Computed values

crystal  symmetry  functional  elastic Debye temperature [K]  expt.
TiSiC2  #115  DFT (PBE)  692.3  -
yttrium orthotantalate  #141  DFT (PBE)  341.7  -
alpha-zirconium  #194  DFT (PBE)  267.6  Debye temperature = 291 K (low-temperature value)
NbVN2  #187  DFT (PBEsol)  873.7  -
FeB-type titanium monosilicide  -  DFT (PBEsol)  664.0  -
RuCoGa2  #123  DFT (PBE)  426.4  -
elemental silver  #225  DFT (PBEsol)  237.6  Debye temperature = 225 K (fcc)
NbVMo  #107  DFT (PBEsol)  314.0  -